DFT results

| Compound | System | Theory | Remark | O K-edge absorption onset at a cross section of 0.25 Mb [eV] | O K-edge absorption centroid position in the 528–548 eV window [eV] | O K-edge XAS peak position (1st of 4 peaks) [eV] | O K-edge XAS peak position (peak 2 of 4) [eV] | Position of the 3rd of 4 oxygen K-edge X-ray absorption peaks [eV] | Location of the 4th of 4 maxima in the O K-edge absorption cross-section [eV] |
|---|---|---|---|---|---|---|---|---|---|
| amorphous InGaZnO4 of low density (5.53 g/cm³) | O atom (neighbours In at 2.06 Å (which has 6 O), In at 2.14 Å (5 O), In at 2.16 Å (6 O), In at 2.42 Å (6 O)), defect-free, quenched sample 4, 1 eV broadening, energy scale calibrated to ZnO's measured peak | r²SCAN with a full core hole | such values missed their lab check; a learned potential made the glass | 531.47 | 538.49 | 533.0 | 537.2 | 539.8 | 542.1 |